With LDA, we obtain for Sr2AgAl in P21/m, #11 (remark: doubtful: it includes the strain energy of another functional's geometry) a formation energy of -0.23 eV per atom.
With LDA, we obtain for Ni2CuAl2 in R3m, #160 (remark: doubtful: it includes the strain energy of another functional's geometry) a formation energy of -0.27 eV per atom.
With PBEsol, we obtain for Hf4TiC2N3 in Immm, #71 a formation energy of -1.54 eV per atom.
Calculations on Y2CuAs2 in P63/mmc, #194 with LDA (remark: doubtful: it includes the strain energy of another functional's geometry) yield a formation energy of -1.26 eV per atom.
With HSE06, we obtain for Ti3TaNb2Ru6 in P-3m1, #164 (remark: doubtful: it includes the strain energy of another functional's geometry) a formation energy of -0.69 eV per atom.
With PBEsol, we obtain for Ca6Sc2Cu3Au5 in I4mm a formation energy of -0.50 eV per atom.
With PET-MAD-S 1.6 (machine-learned potential), we obtain for Cs2Po5 in C2/m, #12 a formation energy of -0.63 eV per atom.
With HSE06, we obtain for Sr2In3 in Fdd2, #43 (remark: doubtful: it includes the strain energy of another functional's geometry) a formation energy of -0.47 eV per atom.
With HSE06, we obtain for Ba2PtSi in Amm2, #38 (remark: doubtful: it includes the strain energy of another functional's geometry) a formation energy of -0.72 eV per atom.
With MACE-MPA-0 (machine-learned potential), we obtain for Ba2Ir3O9 in I23, #197 a formation energy of -1.59 eV per atom.
Calculations on Fe3Pb2Ge in P-6m2 with PET-OMat-S (machine-learned potential) yield a formation energy of 0.22 eV per atom.
With LDA, we obtain for MnPtRhPd6 in Cm (remark: not the ground state; doubtful: it includes the strain energy of another functional's geometry) a formation energy of 0.00 eV per atom.
Calculations on a two-dimensional crystal of Pt3S2Te4 with PBEsol yield a formation energy of -0.31 eV per atom.
Calculations on BaSr2Te2S in C2/c, #15 with GAM yield a formation energy of -1.51 eV per atom.
Calculations on PtCo3Si2 in Pmc21 with PBEsol yield a formation energy of -0.52 eV per atom.
With HSE06+D3(BJ), we obtain for a two-dimensional crystal of W2SeTe3 in Pm, #6 (1-layer) (remark: doubtful: it includes the strain energy of another functional's geometry) a formation energy of -0.04 eV per atom.
With BEEF-vdW, we obtain for InSbTe2 in P21/m a formation energy of -0.16 eV per atom.
Calculations on CaB2C2 in I4/mcm, #140 with HSE06 yield a formation energy of -0.38 eV per atom.
With PET-OMat-S (machine-learned potential), we obtain for HfZrSe2Te2 in Pm, #6 (remark: doubtful: it includes the strain energy of another functional's geometry) a formation energy of -1.10 eV per atom.
With PBEsol+D3(BJ), we obtain for Ge2CSn3Si2 in Cm (remark: doubtful: it includes the strain energy of another functional's geometry) a formation energy of 0.27 eV per atom.
Calculations on K2S2O5 in P21/m, #11 with vdW-DF2 (remark: doubtful: it includes the strain energy of another functional's geometry) yield a formation energy of -1.69 eV per atom. Experimentally, K2S2O5 (P21/m) has a formation enthalpy of -362.6 kcal/mol (298 K).
With PBEsol, we obtain for Be2SnSiSb3As in P1, #1 a formation energy of 0.03 eV per atom.
With PBEsol, we obtain for SnGe3C in Cm, #8 a formation energy of 0.47 eV per atom.
With HSE06, we obtain for CuInSn in F-43m (remark: doubtful: it includes the strain energy of another functional's geometry) a formation energy of -0.02 eV per atom.